DFT results

When LaBi3 (Pm-3m) is calculated with GGA-PBE, the wavenumber of the lowest-lying optical phonon at the Brillouin zone centre (negative if imaginary) is 68.02 cm-1.
We ran GGA-PBEsol on lithium metatantalate (Cmcm) and found that its wavenumber of the lowest-lying optical phonon at the Brillouin zone centre (negative if imaginary) is 66.22 cm-1.
When h-BN (P63/mmc) (-1% uniaxial strain along [1-100]) is calculated with rev-vdW-DF2, the wavenumber of the lowest-lying optical phonon at the Brillouin zone centre (negative if imaginary) is 36.03 cm-1.
We ran GFN1-xTB (tight binding) on ordered AlP₀.₅As₀.₅ (P3m1) (under biaxial strain of +1% in the (0001) plane) and found that its wavenumber of the lowest-lying optical phonon at the Brillouin zone centre (negative if imaginary) is 69.01 cm-1.
We ran rev-vdW-DF2 on tungsten(IV) oxide (P6₃/mmc) and found that its wavenumber of the lowest-lying optical phonon at the Brillouin zone centre (negative if imaginary) is 20.41 cm-1.
When α-titanium (P6₃/mmc) (under biaxial strain of +0.5% in the (0001) plane) is calculated with GFN1-xTB (tight binding), the wavenumber of the lowest-lying optical phonon at the Brillouin zone centre (negative if imaginary) is 152.8 cm-1.
We ran PBE+D3(BJ) on Pd3P2S8 (P-3m1) (-1.5% biaxial strain in the (0001) plane) and found that its wavenumber of the lowest-lying optical phonon at the Brillouin zone centre (negative if imaginary) is 78.74 cm-1, its mean electronic dielectric constant ε∞ is 7.423 and its directionally averaged long-wavelength refractive index is 2.724.
We ran GFN1-xTB (tight binding) on HfSi₅C₆ (Pm) and found that its wavenumber of the lowest-lying optical phonon at the Brillouin zone centre (negative if imaginary) is 86.22 cm-1.
When CoTa2 (Fm-3m) is calculated with EAM (force field), the wavenumber of the lowest-lying optical phonon at the Brillouin zone centre (negative if imaginary) is 130.3 cm-1.
We ran optB88-vdW on hexagonal trirubidium antimonide (P6₃/mmc) and found that its wavenumber of the lowest-lying optical phonon at the Brillouin zone centre (negative if imaginary) is 31.11 cm-1.
When Al₆P₅N (P31m) (under biaxial strain of +2.4% in the (0001) plane) is calculated with GGA-PBEsol, the wavenumber of the lowest-lying optical phonon at the Brillouin zone centre (negative if imaginary) is 112.4 cm-1, the mean electronic dielectric constant ε∞ is 8.573 and the directionally averaged long-wavelength refractive index is 2.928.
We ran PET-MAD-S 1.6 (machine-learned potential) on NbP (I41md) (+3% uniaxial strain along [001]) and found that its wavenumber of the lowest-lying optical phonon at the Brillouin zone centre (negative if imaginary) is 171.4 cm-1.